Simulation summary

Ge$_8$S$_3$Te$_5$ (Pm, monoclinic), neutral Ge antisite on the S site (site 1 of 3), supercell size: 32 atoms
functional: r²SCAN
calculated HOMO-LUMO energy gap ΔE$_{HL}$: 0.000 eV

InGa$_5$S$_6$ (P3m1, trigonal), Ge-on-In substitution, substitution level 1/4
functional: rVV10
remark: doubtful: the moment doesn't fit the electron count, so bands are partly filled on this k-mesh
total spin moment m$_s$ of the cell: 0.556 μ_B
maximum local spin moment: 0.089 μ_B

CaInO$_2$Cl(100) slab (C2/m, monoclinic), 10.8 Å thick film
functional: r²SCAN
surface energy σ: 0.83 J/m²

YScNi$_2$Zn(100) slab (Imm2, orthorhombic), 10.3 Å thick film
functional: r²SCAN
mean nearest-neighbour distance: 2.502 angstrom
film thickness t from the outermost nuclear positions: 8.587 angstrom
separation of the closest pair of atoms: 2.312 angstrom

In$_7$GaSe$_5$S$_3$ (Pm, monoclinic)
functional: SevenNet-0+D3(BJ) (machine-learned potential)
frequency of the lowest Γ-point optical mode (negative values denote imaginary frequencies): 30.14 cm-1

TaSn$_3$S$_8$ (P2/m, monoclinic)
functional: LDA
density of electronic states g(E) within roughly 0.4 eV on either side of the Fermi level: 0.175 states/eV per atom

Fe$_3$NiB$_2$ (Fmm2, orthorhombic)
functional: r2SCAN+rVV10
density of electronic states g(E) within roughly 0.4 eV on either side of the Fermi level: 0.434 states/eV per atom
spin polarisation in the vicinity of the Fermi level: -38.19 %
maximum local spin moment: 2.510 μ_B

MgCd2Te3 (Cc), Ag substituting for Cd (site 2 of 2), 1 in 12
functional: r²SCAN
a-axis lattice constant: 7.958 angstrom
cell length b: 13.83 angstrom
unit-cell edge length c: 7.984 angstrom
average of the 4 shortest interatomic distances from the doping site: 2.788 angstrom
ΔV/V (per-atom volumes): -0.598 %

TiMo$_3$S$_7$Se (Pm, monoclinic), Cl-on-S substitution (site 6 of 7), substitution level 1/28
functional: r2SCAN+D3(BJ)-ATM
substitution energy E$_{sub}$: -0.97 eV

C14 Laves phase TiCr$_2$(10$\bar{1}$0) slab, 4.2 Å thick film
functional: r2SCAN+rVV10
E$_{vac}$ − E$_F$: 3.97 eV

In$_6$CPN (P$\bar{1}$, triclinic)
functional: r²SCAN
V/N: 19.6 A^3/atom

Pb3SnTeSSe2 (C2/m)
functional: LDA
remark: doubtful: it includes the strain energy of another functional's geometry
mixing enthalpy with respect to R$\bar{3}$m Pb$_3$SnS$_2$Se$_2$ and R$\bar{3}$m Pb$_3$SnTe$_2$Se$_2$: 24.78 meV per atom